Computed values

## WS2 (tungsten disulfide), two-dimensional (2D) nanosheet
revPBE results
conduction band minimum below the vacuum level: 3.88 eV

## TiSiS2 (Pmm2), +1.5% uniaxial strain along [100], other dimensions held
DFT-LDA results
remark: doubtful: it includes the strain energy of another functional's geometry
strain energy: 3.532 meV atom⁻¹